DFT results

[r2SCAN] W GB diffusion, Σ5 (001) twist boundary in fcc Rh (remark: this method missed its lab check): segregation energy referenced to the solute's lowest-energy site in bulk Rh (negative values favor segregation) = -0.17 eV
[RPBE] H diffusion along the coincidence interface of Rh(111) with TiN(001), matched at 16:11 surface cells, rotated by 4.3°, TiN strained by 2.4% and -0.8% (remark: the same calculation in r2SCAN missed its lab check; an idealized interface): segregation energy referenced to the solute's lowest-energy site in bulk Rh (negative values favor segregation) = -0.23 eV